First-principles data

PBEsol predicts that BaSr3Pt4Te4 (C2/m, No. 12) has a heat of formation of -1.09 eV per atom.

rev-vdW-DF2 gives WRh3 (Pmmn) an electronic DOS in a window of about ±0.2 eV centered on the Fermi energy of 0.810 states/eV per atom.

r²SCAN gives V5Al4 (I4/mmm, No. 139) a lattice parameter a of 8.675 Å and a lattice parameter c of 3.373 Å.

r²SCAN predicts that a (1 1 0)-oriented surface of RhPtGe (F-43m, No. 216) (8.1 Å film) has a mean nearest-neighbour distance of 2.456 Å, a height difference between the highest and lowest nuclei in the film of 6.220 Å and a min. internuclear distance of 2.421 Å.

SOGGA gives a neutral Ta interstitial in TaWMoP3 (Pmm2) (48-atom cell, from the pure elements) (remark: doubtful: it includes the strain energy of another functional's geometry) an E_form of 5.89 eV.

HSE12 predicts that Co2Pt3NiAu2 (P-1, No. 2) has a calculated energy gap of 0.00 eV.

MACE-MPA-0 (machine-learned potential) gives Ce2Si7 (Cmmm, No. 65) an average volume per atom of 17.5 Å^3/atom.

r²SCAN predicts that CuAg3Hf2P4 (Cm, No. 8) has a heat of formation of -0.51 eV per atom.

rev-vdW-DF2 gives PdPb2 (I4/mcm, No. 140) a calculated energy gap of 0.00 eV. Experimentally, PdPb2 (I4/mcm) has a band gap of 0 eV (C16, a metal, no gap).

PBEsol predicts that H_i^0 in Mn6CN2 (P-31m, No. 162) (27-atom cell) has an electronic DOS in a window of about ±0.4 eV centered on the Fermi energy of 0.878 states/eV per atom, a spin polarisation in the vicinity of the Fermi level of 11.89 %, a total magnetization of the cell of 31.21 μ_B and a maximum spin magnetic moment on a single atom of 1.682 μ_B.

HSE06 gives the (110) surface of NaBH4 (P42/nmc) (9.0 Å film) an E_vac − E_CBM of 0.70 eV.

HSEsol predicts that a (100) film of MgYAl4 (about 9 Å thick ({11-20} on the underlying hexagonal axes), with Zn for the outermost Mg) has a workfunction of 4.12 eV.

optB88-vdW predicts that BaCuCrTe3 (P21/m, No. 11) has a calculated energy gap of 0.00 eV.

r²SCAN+rVV10 predicts that SnSiBi2Te6 (P31m, No. 157) (remark: doubtful) has a CBM effective mass of 0.12 m₀.

r²SCAN+D3(BJ) gives a (1 0 0)-oriented surface of Y2CuSe (Cmcm, No. 63) (7.7 Å film) a workfunction of 2.83 eV.

PBEsol+DMFT gives the (110) surface of VPtGa (I4mm) (3.9 Å film) a max. long-lived d moment (PM state) of 1.082 μ_B, a maximum instantaneous local moment of a d shell of 2.207 μ_B and a quasiparticle mass enhancement of 1.951.

HSE06 predicts that the (101) surface of Sc2HfP2 (P4/mbm) (12.7 Å film) has a workfunction of 3.66 eV.

r²SCAN gives Zn_Fe in Sr3Fe2GaO9 (P-3m1, No. 164) (1 in 6) a substitution energy of 2.20 eV.

EV93 gives BiAs3Se6 (P21/m, No. 11) a direction-averaged hole mass mh (harmonic mean) of 0.577 m₀.

HSEsol gives a (1 0 1)-oriented surface of YMn2Ga4 (I4/mmm, No. 139) (4.0 Å film) a calculated energy gap of 0.00 eV.

PBEsol predicts that Al_Co^0 (site 1 of 3) in Co5Ni2Al7 (P-1, No. 2) (28-atom cell, from the pure elements) (remark: doubtful: it relaxed to a cell whose proportions differ from the given one's by over 8%) has an E_form of 1.57 eV.

PBEsol predicts that Cu_Co (next to 8 Co and 4 Ir) in Ir3Co5 (I4/mmm, No. 139) (1 in 20) has an electronic DOS in a window of about ±0.4 eV centered on the Fermi energy of 1.359 states/eV per atom, a spin polarisation in the vicinity of the Fermi level of -12.36 % and a maximum spin magnetic moment on a single atom of 1.715 μ_B.

r²SCAN0 gives Vac_O^0 (site 2 of 3) in Mn4SnO8 (C2/m, No. 12) (26-atom cell) (remark: not the ground state; doubtful: the cell, or its vacuum, may be too small for this result) a calculated widest DOS gap near the Fermi level EF of 3.315 eV and a calculated energy gap between occupied and unoccupied states of 3.315 eV.

r²SCAN+SOC predicts that Sb_W in monoclinic tungsten diphosphide (1 in 12) (remark: doubtful: it includes the strain energy of another functional's geometry) has a substitution energy of 4.59 eV.

optB86b-vdW predicts that Pd3Cd (P63/mmc, No. 194) has an average volume per atom of 15.9 Å^3/atom.

LAK predicts that a neutral Te interstitial in BaSn2Te3 (Pmc21) (24-atom cell) has a calculated widest DOS gap near the Fermi level EF of 0.744 eV and a calculated energy gap between occupied and unoccupied states of 0.744 eV.

r²SCAN+rVV10 predicts that Vac_Fe^0 in Cr2FeGaN (P4/mmm, No. 123) (30-atom cell) has an electronic DOS in a window of about ±0.4 eV centered on the Fermi energy of 0.626 states/eV per atom, a spin polarisation in the vicinity of the Fermi level of -3.69 %, a total magnetization of the cell of 40.39 μ_B and a maximum spin magnetic moment on a single atom of 2.414 μ_B.

N12 predicts that the (11-20) surface of Ba2Au6ZnGa (R-3m) (10.3 Å film) (remark: doubtful) has an electronic DOS in a window of about ±0.2 eV centered on the Fermi energy of 0.417 states/eV per atom.

PBEsol gives Vac_Mo^0 (next to 6 Nb and 2 Ti) in TiNb5Mo6 (Immm, No. 71) (24-atom cell, from the pure elements) an E_form of 2.94 eV.

r²SCAN predicts that K2MnI3Cl3 (Fmm2) has an electronic DOS in a window of about ±0.4 eV centered on the Fermi energy of 0.204 states/eV per atom, a spin polarisation in the vicinity of the Fermi level of 37.69 % and a maximum spin magnetic moment on a single atom of 3.358 μ_B.

r²SCAN+D3(BJ) predicts that Zr_Al in C54 RuAl2 (1 in 16) has a substitution energy of 1.96 eV.

r²SCAN predicts that Ni_Ga (site 2 of 6) in Ga3AlP3Sb (P3m1, No. 156) (1 in 18) (remark: doubtful) has a total magnetization of the cell of 1 μ_B.